Within r²SCAN, EuCu6P2 [P4/mmm] is found to have a ratio of absorption cross-section to particle volume for a small sphere suspended in water at wavelengths of 400 to 700 nm of 23 μm²/μm³ and a ratio of absorption cross-section to particle volume for a small sphere suspended in water at wavelengths of 700 to 1350 nm of 7.4 μm²/μm³.
trigonal PuMg2Sb2 [P-3m1] was studied in HSE06, where its theoretical bandgap E_g for a single spin orientation equals 1.27 eV.
Within r²SCAN, monoclinic Ca2Ir2Sn3 [C2/m] is found to have an unscreened Drude plasma energy of 3.90 eV, a smallest principal value of unscreened ħω_p of 3.37 eV, an energy of the lowest-lying plasmon of 14.15 eV, a solar absorptance at zero transmittance of 50 %, a T_lum (film thickness 10 nm) of 31 % and a hyperbolic window width of 0.00 eV.
Mg9Ni4In11 [Cmmm] was studied in r²SCAN, where its partial DOS of Ni 3d states at E_F per eV and Ni atom equals 0.47, its partial DOS of In 5s states at E_F per eV and In atom equals 0.13 and its partial DOS of In 5p states at E_F per eV and In atom equals 0.32.